DFT results

r2SCAN+D3(BJ) predicts that monoclinic S$_8$Sn$_3$Zr (space group P2/m) has a mean spacing of the layers of 5.929 Å.
HSEsol predicts that monoclinic HfO$_8$Ti$_2$V (space group Pm) has a magnetic moment of 0.08 μB per atom.
r2SCAN+rVV10 predicts that a neutral Ge vacancy (site 2 of 2) in Ge3SiO8 (space group C2) (24-atom cell, from the pure elements) (remark: doubtful: it includes the strain energy of another functional's geometry) has a formation energy of 11.99 eV.
r2SCAN meta-GGA gives a (001)-oriented rock salt tantalum carbide surface (space group Fm-3m) (11.2 Å slab) a surface energy of 1.64 J/m². Experimentally, TaC (phase not stated) has a mean surface energy of 1.29 J/m² (1373 K).